Simulation summary

compound  symmetry  case  functional  remark  result
orthorhombic Al3IrSc4  Pmmm  neutral Al vacancy (next to 6 Al and 8 Sc), 32 atoms per supercell, pure elements as reference  MACE-MPA-0 (machine-learned potential)  -  defect formation energy 1.60 eV
monoclinic Al2Si2O7 (010) surface  C2/m  8.1 Å slab  r²SCAN  -  surface energy 1.32 J/m²
Ca3GeN  Pm-3m  Pb substituting for Ge, 1 in 8  r2SCAN+rVV10  -  density of states within about 0.4 eV of the Fermi level 0.622 states/eV per atom
Al4NPAs2  Pmm2  neutral Al interstitial, 32-atom cell  vdW-DF3-opt2  -  density of states within about 0.4 eV of the Fermi level 0.131 states/eV per atom
monoclinic ordered Zr0.5Ti0.5GeO4  Cm  neutral Ge vacancy (6-fold site), 36-atom simulation cell  GGA-PBEsol  -  net spin moment of the cell 4 μB
monoclinic Zr3Ba2O8  C2/m  neutral Li at an interstitial site, 26 atoms per supercell, pure elements as reference  HSE  doubtful: it includes the strain energy of another functional's geometry  defect formation energy 1.43 eV
rhombohedral MoTi4C5  R-3m  Zr atom occupying a Ti lattice site (site 1 of 2), Zr doping level: 8.33%  GGA-PBEsol  -  density of states within about 0.4 eV of the Fermi level 0.275 states/eV per atom
tetragonal Ti5Se4  I4/m  Si atom occupying a Ti lattice site (12-fold site), 1 of 15 replaced  GGA-PBEsol  -  density of states within about 0.4 eV of the Fermi level 0.669 states/eV per atom
orthorhombic TiCl2I  Cmcm  -  rev-vdW-DF2  -  energy of formation -1.57 eV per atom
LaAuZn2Si  Imm2  -  r²SCAN  -  lattice constant a 4.259 Å; lattice constant b 4.290 Å; lattice constant c 10.59 Å; density 8.494 g/cm³; mean distance to the nearest neighbour 2.643 Å; shortest distance between two atoms 2.432 Å
In2BiSbTe6  -  neutral antisite In on the Te sublattice (site 4 of 6) in a sheet, 20-atom simulation cell  r²SCAN  doubtful  work function 4.83 eV
tetragonal Ni2Ru4ScHf5  I4/mmm  -  HSE  -  density of states within about 0.4 eV of the Fermi level 0.451 states/eV per atom; energy of mixing from Sc3Ru2Ni and Hf3Ru2Ni in the P4/mmm structure -20.70 meV/atom
tetragonal RuV5Si2  P-4m2  neutral Ru vacancy, 32 atoms per supercell, pure elements as reference  DFT-LDA  doubtful: it includes the strain energy of another functional's geometry  defect formation energy 4.06 eV
pyroxene-type GaBiO3 (001) surface  -  9.9 Å slab  HSE  -  calculated smallest direct gap 2.893 eV
GaV2C MAX phase  -  -  PBEsol+DMFT  -  largest lasting moment of a d shell in the paramagnet 0.155 μB; largest instantaneous moment of a d shell 1.805 μB
cubic CoCs3H6 (110) surface  Fm-3m  6.2 Å slab  GGA-PBEsol  -  surface energy 0.25 J/m²
trigonal Al2VHf3C2  P3m1  neutral Al vacancy (next to 6 Al and 6 Hf), 32-atom simulation cell  GGA-PBEsol  doubtful  net spin moment of the cell 0.598 μB
tetragonal ScMg4Ca3 (110) surface  P4/mmm  13.4 Å slab  r²SCAN  -  work function 3.26 eV
NiAs-type aluminum phosphide  -  Li atom occupying an Al lattice site, 1 of 18 replaced  GGA-PBEsol  -  density of states within about 0.4 eV of the Fermi level 0.298 states/eV per atom
orthorhombic Ga3Zn4Sr2Ge  C222  neutral Zn vacancy (site 2 of 3), 30-atom simulation cell  GGA-PBEsol  -  density of states within about 0.4 eV of the Fermi level 0.395 states/eV per atom
trigonal ZnHg2Se3  P3m1  I atom occupying a Se lattice site (next to 4 Hg), 1 of 12 replaced  r2SCAN+D3(BJ)-ATM  doubtful  substitution energy 0.36 eV
orthorhombic Al3PtY4  Pmm2  Ir atom occupying a Pt lattice site, 1 of 4 replaced  r²SCAN  -  substitution energy 0.79 eV
hexagonal Pt3Ti5  P6_3/mcm  neutral Ti vacancy (8-fold site), 32-atom simulation cell  r²SCAN  -  mean outward shift of the defect site's first shell of neighbours -0.099 Å; largest shift of a host atom 0.337 Å
orthorhombic CoIr6Ru5 (001) surface  Immm  5.7 Å slab  r²SCAN  doubtful  net moment 0.30 μB per atom
orthorhombic Zn5HgS3Se3  Pmm2  -  LMBJ  -  calculated widest gap near the Fermi level 2.065 eV; calculated gap between filled and empty levels 2.065 eV
orthorhombic Au2Ni2Co2Mn2N  Fmmm  -  PBEsol+SOC  -  net moment 1.01 μB per atom
triclinic CaGe2O5  P-1  Br atom occupying an O lattice site (site 1 of 5), 1 of 20 replaced  MACE-MPA-0 (machine-learned potential)  doubtful  substitution energy 3.94 eV
monoclinic Cu2SiS3 (010) surface  Cc  16.6 Å slab  GGA-PBEsol  -  electron affinity 4.59 eV
orthorhombic ordered VTa0.5Nb0.5O4 (001) surface  Immm  10.0 Å slab  HSE  -  largest spin moment on one atom 1.655 μB
V2GeO6  C2/m  (100) surface, 20.6 Å film  GGA-PBEsol  -  surface energy 0.47 J/m²
trigonal MoNbSi2C4  P3m1  Al atom occupying a Mo lattice site, 1 of 4 replaced  r2SCAN+SOC  -  substitution energy -1.46 eV
Ca2AlF8  -  (100) film, about 13 Å thick (on the ordered crystal's own axes)  SG4  -  work function 7.35 eV